Task: estimate the HSE06 result for a Sr_Hf center in m-hafnium oxide (M_tot = 1 μ_B at q = +1, M_tot = 0 μ_B at q = 0, metastable state at q = 0) (remark: such values missed their lab check).
Answer: effective phonon energy (charge +1, along the +1/0 configuration coordinate) 30 meV, relaxation energy (charge 0, from the geometry of charge +1) 1.52 eV, Huang Rhys factor (charge 0, from the geometry of charge +1) 41, effective phonon energy (charge 0, along the +1/0 configuration coordinate) 33 meV and emission width at 0 K (electron capture at charge +1) 0.63 eV

Q: What does HISS give for the V_In–V_O center in IGZO (InGaZnO4) [P2/m] (ordered-cation model, In site coordinated by 6 O at 2.19 Å on average and O site by 3 In and 1 Zn at 2.12 Å on average, total magnetization 1 μB (q = +2) and 2 μB (q = +1), q = +2 in a metastable geometry) (remark: may be a broken-symmetry spin state; one charge is never the lowest (negative U); such values missed their lab check)?
A: The effective phonon energy (charge +2, along the +2/+1 configuration coordinate) is 29 meV, the relaxation energy (charge +1, from the geometry of charge +2) is 1.41 eV, the Huang Rhys factor (charge +1, from the geometry of charge +2) is 39, the effective phonon energy (charge +1, along the +2/+1 configuration coordinate) is 33 meV and the emission width at 0 K (electron capture at charge +2) is 0.55 eV.

Task: estimate the r2SCAN result for interstitial Ag in wurtzite GaN [P63mc] (net spin 1 μB at charge +2 and 0 μB at charge +1) (remark: one charge would lose its carrier to a band; such values missed their lab check).
Answer: effective phonon energy (charge +2, along the +2/+1 configuration coordinate) 23 meV, relaxation energy (charge +1, from the geometry of charge +2) 0.41 eV, Huang Rhys factor (charge +1, from the geometry of charge +2) 13, effective phonon energy (charge +1, along the +2/+1 configuration coordinate) 24 meV and emission width at 0 K (electron capture at charge +2) 0.33 eV

Q: What does HSE06 give for Mg on Ga's site in β-Ga2O3 [C2/m] (on the Ga site with 6 O neighbours at a mean 2.00 Å, net spin 1 μB at charge 0 and 0 μB at charge -1) (remark: this level is far from its measurements; such values missed their lab check)?
A: The effective phonon energy (charge 0, along the 0/-1 configuration coordinate) is 30 meV, the relaxation energy (charge -1, from the geometry of charge 0) is 1.34 eV, the Huang Rhys factor (charge -1, from the geometry of charge 0) is 32, the effective phonon energy (charge -1, along the 0/-1 configuration coordinate) is 37 meV and the emission width at 0 K (electron capture at charge 0) is 0.58 eV.